Computed values

compound; symmetry; theory; result; experiment
lonsdaleite elemental silicon; -; EDIP (force field); "Voigt–Reuss–Hill shear modulus 64.45 GPa; VRH Young's modulus 159.3 GPa; relative total energy (Ia-3 phase taken as zero) -224.4 meV atom⁻¹; Poisson's ratio from the Hill-averaged bulk and shear moduli 0.236; Vickers hardness predicted by an empirical model 9.732 GPa; longitudinal sound speed in the polycrystalline material 8.946 km s⁻¹"; "Si (Fd-3m): shear modulus = 64.5 GPa, Young's modulus = 170 GPa, Poisson's ratio = 0.28 (298 K), longitudinal speed of sound = 8.929 km/s (298 K, quasi-isotropic); Si (cubic, Fd-3m): Knoop hardness = 1150 kgf/mm² (298 K)"
In2AlAs3; I-4m2; DFT-r2SCAN; "Voigt–Reuss–Hill shear modulus 33.43 GPa; VRH Young's modulus 85.40 GPa; single-crystal elastic constant C11 116.8 GPa; single-crystal elastic constant C12 27.52 GPa; single-crystal elastic constant C13 48.73 GPa"; -